Formula & System & Functional & Remark & Mean tilt angle θ of the tails relative to the surface normal [deg] \\
\hline
clean RuO$_2$(110) surface & ordered monolayer of the alcohol C8H18O (R-OH → RO* + H*, R = octyl, H* on a surface anion), surface density 5.1 molecules per nm², 2 in each cell & rev-vdW-DF2 & this kind of calculation missed its lab check; r2SCAN+rVV10's magnetism here may be an artefact; such tilts were far too large; protons moved, so the layer isn't quite the equation's product; without spin, though the layer may be magnetic & 21.5 \\